{"compound": "Ga2Al4Sb3As3", "space_group": "Pmm2, no. 25", "method": "PET-OMAD-S+D3(BJ) (machine-learned potential)", "bulk modulus B_0 [GPa]": 62}
{"compound": "SnCd4Se2Te3", "space_group": "R3m, no. 160", "method": "DFT (PBEsol)", "bulk modulus B_0 [GPa]": 60}
{"compound": "TaW", "space_group": "Cmmm, no. 65", "method": "DFT (r2SCAN)", "bulk modulus B_0 [GPa]": 257}
{"compound": "MoNbRuCu", "space_group": "P2/m, no. 10", "method": "DFT (PBEsol)", "bulk modulus B_0 [GPa]": 242}